Task: estimate the RPBE result for H at the coincidence interface of Rh(111) with O-terminated α-quartz SiO2(0001) (one solute atom per 0.81 nm², matched at 13:4 surface cells, rotated by 13.9°, SiO2 strained by -1.5% and -1.5%) (remark: not checked against measurements; an idealized interface, with no sites tried inside the SiO2).
Answer: segregation energy from interstitial solution in bulk rhodium to the energetically most favourable site (negative if bound) -1.94 eV